crystal  case  functional  remark  result
a 4-atom Nb cluster on Ta(110)  lowest heaped or upright form  r2SCAN+rVV10  -  smallest Nb-Nb separation within the cluster 2.40 Å; d_min(Ta_surf) 2.65 Å; Σq_Bader over the cluster atoms 0.09 e; ms of the cluster (Hirshfeld, net) 0.0 μ_B; adhesion energy relative to the free cluster frozen in its supported geometry (positive = bound) 12.95 eV
Nb2 on S-deficient monolayer MoS2 (freestanding, one S vacancy per 16 top S sites)  energetically preferred flat adsorption geometry  r2SCAN+rVV10  the flat form isn't level  smallest Nb-Nb separation within the cluster 2.20 Å; d_min(S_surf) 2.41 Å; Σq_Bader over the cluster atoms 1.36 e; ms of the cluster (Hirshfeld, net) 0.0 μ_B; adhesion energy relative to the free cluster frozen in its supported geometry (positive = bound) 6.58 eV